First-principles data

According to PET-OMat-S (machine-learned potential), NiPt5Cu4 (P4/mmm) has an elastic constant C44 of 83.49 GPa, a Poisson's ratio (Hill average) of 0.347, a longitudinal speed of sound in a polycrystal of 4.207 km/s, a transverse speed of sound in a polycrystal of 2.036 km/s and an elastic Debye temperature of 284.6 K.